* NbMoRu6 [P4/mmm], +3% biaxial strain parallel to (001), zero out-of-plane strain: LAK electronic DOS in a window of about ±0.2 eV centered on the Fermi energy 1.071 states/eV per atom
* NaLaTa2O6 [P4/mmm], (110) in-plane biaxial strain of +2%: DFT-r2SCAN electronic DOS in a window of about ±0.2 eV centered on the Fermi energy 0.286 states/eV per atom
* MnCoPdNi [Pmm2]: WC electronic DOS in a window of about ±0.2 eV centered on the Fermi energy 0.863 states/eV per atom, Fermi-surface average of vF 2.627 10⁵ m/s, spin polarization near EF -35.27 %, largest atomic spin magnetic moment 3.239 μB
* ZrSi2Ge3 [I-4m2]: SCAN electronic DOS in a window of about ±0.2 eV centered on the Fermi energy 0.272 states/eV per atom
* LiCaAgAl [F-43m], at 2.5 GPa: DFT-r2SCAN electronic DOS in a window of about ±0.2 eV centered on the Fermi energy 0.503 states/eV per atom, Fermi-surface average of vF 5.081 10⁵ m/s
* InNbS4 [P-6m2], under uniaxial strain of +3% in the [11-20] direction, other dimensions fixed: optB88-vdW electronic DOS in a window of about ±0.2 eV centered on the Fermi energy 1.136 states/eV per atom, E_strained − E_unstrained 5.886 meV atom⁻¹, uniaxial normal stress (compression negative) 2.745 GPa
* HfZr [P-6m2], (0001) in-plane biaxial strain of +3%: DFT-r2SCAN electronic DOS in a window of about ±0.2 eV centered on the Fermi energy 0.737 states/eV per atom, E_strained − E_unstrained 24.50 meV atom⁻¹, mean in-plane normal stress in the tension-positive convention 5.523 GPa
* SnIn [C2/m], on the lattice of AgIn: WC electronic DOS in a window of about ±0.2 eV centered on the Fermi energy 0.450 states/eV per atom
* Fe6CoNi [Amm2]: DFT-PBE electronic DOS in a window of about ±0.2 eV centered on the Fermi energy 0.916 states/eV per atom, spin polarization near EF -40.55 %, largest atomic spin magnetic moment 2.584 μB
* La2PdNiGa4 [Amm2], under uniaxial strain of +1% in the [010] direction, other dimensions fixed: revPBE electronic DOS in a window of about ±0.2 eV centered on the Fermi energy 0.692 states/eV per atom, E_strained − E_unstrained 1.082 meV atom⁻¹, uniaxial normal stress (compression negative) 1.374 GPa
* D022 TaAl3: DFT-PBEsol electronic DOS in a window of about ±0.2 eV centered on the Fermi energy 0.157 states/eV per atom, Fermi-surface average of vF 3.432 10⁵ m/s
* In [I41/amd]: rSCAN electronic DOS in a window of about ±0.2 eV centered on the Fermi energy 0.516 states/eV per atom, Fermi-surface average of vF 13.53 10⁵ m/s
* TaSiGe2 [R3m]: WC electronic DOS in a window of about ±0.2 eV centered on the Fermi energy 0.651 states/eV per atom, Fermi-surface average of vF 2.897 10⁵ m/s
* CoAg [P-6m2]: optB86b-vdW electronic DOS in a window of about ±0.2 eV centered on the Fermi energy 1.125 states/eV per atom, Fermi-surface average of vF 3.035 10⁵ m/s, spin polarization near EF -73.30 %, largest atomic spin magnetic moment 1.754 μB
* CSn5 [Imm2], 2 GPa: DFT (LDA) electronic DOS in a window of about ±0.2 eV centered on the Fermi energy 0.115 states/eV per atom
* WMo5 [C2/m]: DFT-PBEsol electronic DOS in a window of about ±0.2 eV centered on the Fermi energy 0.577 states/eV per atom
* Be2BiCl [P3m1]: PBE+D3(BJ) electronic DOS in a window of about ±0.2 eV centered on the Fermi energy 0.181 states/eV per atom
* MgZr2N3Cl [P4/mmm]: BLYP (remark: doubtful) electronic DOS in a window of about ±0.2 eV centered on the Fermi energy 0.126 states/eV per atom
* YTe3, nanosheet: LDA+SOC electronic DOS in a window of about ±0.2 eV centered on the Fermi energy 0.290 states/eV per atom
* MoW2N3 [I4/mmm], 2 GPa: DFT-r2SCAN electronic DOS in a window of about ±0.2 eV centered on the Fermi energy 0.290 states/eV per atom
* Ga3AsSb2 [P3m1]: DFT-r2SCAN electronic DOS in a window of about ±0.2 eV centered on the Fermi energy 0.018 states/eV per atom
* Hg2O [Pn-3m]: DFT (LDA) (remark: doubtful) electronic DOS in a window of about ±0.2 eV centered on the Fermi energy 0.222 states/eV per atom
* Hf3BC2 [I4/mmm], 8 GPa: DFT-PBE electronic DOS in a window of about ±0.2 eV centered on the Fermi energy 0.262 states/eV per atom
* LaYCu2Sb4 [P4mm], (110) in-plane biaxial strain of +2.4%: r2SCAN+rVV10 electronic DOS in a window of about ±0.2 eV centered on the Fermi energy 0.273 states/eV per atom, mean in-plane normal stress in the tension-positive convention 3.355 GPa